Formula  Space group  Case  Theory  Result
(100) orthorhombic YNiGe2 surface  Cmcm, orthorhombic  film 6.1 angstroms in thickness  r2SCAN  average DOS within approximately ±0.2 eV of the Fermi level 0.821 states/eV per atom
(110) tetragonal RuRh2NiAl4 surface  P4mm, tetragonal  film 10.5 angstroms in thickness  LDA  average DOS within approximately ±0.2 eV of the Fermi level 0.393 states/eV per atom
(001) orthorhombic TaPt surface  Pmma, orthorhombic  film 5.0 angstroms in thickness  r2SCAN  average DOS within approximately ±0.2 eV of the Fermi level 0.912 states/eV per atom
Fe5Ir  Cmmm  (010) surface, 4.3 Å film  HSE06  average DOS within approximately ±0.2 eV of the Fermi level 0.292 states/eV per atom; DOS spin polarization near E_F -45.07 %; maximum spin magnetic moment on a single atom 3.372 μB
(10-10) hexagonal TiNb2C surface  P63/mmc, hexagonal  film 13.3 angstroms in thickness  r2SCAN+SOC  average DOS within approximately ±0.2 eV of the Fermi level 1.042 states/eV per atom
(001) tetragonal Hf2Sn surface  I4/mmm, tetragonal  film 19.2 angstroms in thickness  r2SCAN+rVV10  average DOS within approximately ±0.2 eV of the Fermi level 0.986 states/eV per atom
(111) cubic Sc2Ir6B surface  Fm-3m, cubic  film 13.8 angstroms in thickness  OFR2  average DOS within approximately ±0.2 eV of the Fermi level 0.711 states/eV per atom
(11-20) rhombohedral RbWCl6 surface  R-3m, rhombohedral  film 4.7 angstroms in thickness  HSE06  average DOS within approximately ±0.2 eV of the Fermi level 0.698 states/eV per atom